{"compound": "hexagonal Ru", "space_group": "No. 194", "system": "solute element In at the (0001)-oriented free surface, unreconstructed stepped (01-19) slab, B-type steps (close-packed, triangular microfacet) alternating with A-type, terraces 10.5 Å wide on average, In impurity on an outermost-layer Ru site at the centre of the terrace, 8.1 Å of step per impurity", "method": "DFT (PBEsol)", "remark": "converged only to about 0.04 eV", "change in work function (Φ − Φ_clean) [eV]": -0.09}
{"compound": "Cu", "space_group": "Fm-3m", "system": "solute Sn on the (111) surface, unreconstructed, with the A step (close-packed, with a square microfacet), on the vicinal (557) surface with terraces 12.4 Å wide, one Sn per 7.6 Å of step, with Sn attached to the step as an adatom", "method": "DFT (PBEsol)", "remark": "converged only to about 0.04 eV", "change in work function (Φ − Φ_clean) [eV]": 0.00}
{"compound": "cubic Mo", "space_group": "No. 229", "system": "solute element Mn at the (110)-oriented free surface, surface: vicinal (5 4 -1), unreconstructed, step direction: [1-11], terrace width: 11.5 Å, line density: 1 Mn per 8.1 Å of step, site: terrace center, top layer, substituting Mo", "method": "DFT (PBEsol)", "remark": "converged only to about 0.04 eV", "change in work function (Φ − Φ_clean) [eV]": 0.00}